DFT-r2SCAN gives Ga4AlBP6 (P3m1) a computed smallest direct gap of 0.950 eV.